Calculated properties

hafnium(IV) nitride (Hf3N4) (C2/m) (-1.5% biaxial strain in the (001) plane) was studied in vdW-DF2, where its strain energy Es equals 7.501 meV per atom and its mean biaxial stress (tension positive) equals -5.786 GPa.
Within PBEsol, Ag2BaBr8 (I422) (+1% uniaxial strain along [110]) is found to have a strain energy Es of 0.227 meV per atom and a σ_uniaxial (tensile > 0) of 0.233 GPa.